Simulation summary

- BiInSe3 [R3m]: r2SCAN average volume per atom 28.3 Å³/atom
- Ti3TcH4 [P4/mmm]: r2SCAN average volume per atom 9.1 Å³/atom
- LuBeF5 [C2/c]: r2SCAN average volume per atom 14.7 Å³/atom
- SrTlIn2 [No. 123]: r²SCAN+rVV10 average volume per atom 28.2 Å³/atom